{"compound": "GaN, layered hexagonal, buckling suppressed by constraint, In dopant on 8.33% of cation sites", "system": "wz (0001) in-plane lattice, ε_∥ = 0%, 1 SQS, Ga44In4N48", "method": "LDA", "remark": "the same calculation in HSE06 missed its lab check", "calculated band-gap energy (counting any defect levels) [eV]": 2.02}
{"compound": "amorphous In-Zn oxide (In:Zn = 2:1)", "system": "In atom (bonded to 5 O; 3.76 Å from the defect) at an O vacancy holding one H (charge +1; as H on metal; the missing O was bonded to 2 In and 2 Zn; nearest metals Zn at 1.8 Å, Zn at 2.0 Å, In at 2.1 Å, In at 3.0 Å and In at 3.7 Å)", "method": "HSE06 on r2SCAN geometries", "remark": "such values missed their lab check, which had only other elements; a learned potential made the glass; includes a lasting rearrangement of the glass", "¹¹⁵In quadrupolar coupling constant C_Q [MHz]": 133}
{"compound": "amorphous-phase InGaZnO4", "system": "O atom (bonded to 1 In and 2 Ga; 3.57 Å from the defect) at an O vacancy holding one H (charge -1; as H on metal; the missing O was bonded to 2 In and 2 Zn; nearest metals Zn at 1.8 Å, Zn at 2.0 Å, In at 2.1 Å, In at 2.6 Å and Zn at 3.8 Å)", "method": "HSE06 on r2SCAN geometries", "remark": "such values missed their lab check; a learned potential made the glass; it may ionize in a larger cell; metals trap two of the electrons, and in HSE06 such forms are almost never as stable as charge +1", "¹⁷O quadrupole coupling constant (C_Q) [MHz]": 5.14}
{"compound": "luzonite Ga3AlAs4", "space_group": "P-43m", "system": "interstitial Cu, an ordered alloy", "method": "HSE06", "remark": "the guest may have taken a host atom's site", "minimum Cu–As interatomic distance in charge state -1 [Å]": 2.30}
{"compound": "ferroelectric orthorhombic HfO2", "system": "strontium-for-hafnium substitution, net spin moment: 2 μB for charge +2, 1 μB for charge +1, metastable defect configuration for charge +1", "method": "HSE06", "remark": "the same atoms are lower as another defect; from an extrapolated curve; such barriers missed their lab check, and real ones can be far lower", "classical thermal barrier for hole capture from the 1D configuration-coordinate model, starting charge state +1 [eV]": 0.08, "Marcus hole-capture barrier, q = +1 [eV]": 0.09}
{"compound": "HfO4Zr", "space_group": "Pc", "system": "gallium-for-hafnium substitution paired with a lanthanum-for-zirconium substitution, polar orthorhombic, layer-by-layer Hf/Zr ordering on (001), defect charge -2", "method": "r2SCAN", "Bader partial charge q on one oxygen atom lying 3.9 Å from the defect center [e]": -1.33, "Bader partial charge q on one oxygen atom lying 4.1 Å from the defect center [e]": -1.34, "Bader partial charge q on one zirconium atom lying 4.7 Å from the defect center [e]": 2.67}
{"compound": "bare (110) surface of RuO2", "system": "ordered monolayer of the thiol C4H10S (R-SH → RS* + H*, R = butyl, H* on a surface anion), areal density 2.55 nm⁻², 1-molecule supercell", "method": "r2SCAN+rVV10 on rev-vdW-DF2 geometries", "remark": "not checked against measurements; r2SCAN+rVV10's magnetism here may be an artefact; without spin, though the layer may be magnetic", "ΔE_rxn per molecule (vs uncoated surface + gas, negative if favourable) [eV]": -2.82}
{"compound": "AsIn", "space_group": "F-43m", "system": "sheared along [1-10] on (111), cell otherwise free to relax", "method": "r2SCAN", "minimum In–As distance at maximum stress among atoms that are neighbors in the unstrained crystal [Å]": 2.62, "maximum In–As bond length at peak stress (bonds as defined in the unstrained crystal) [Å]": 2.72}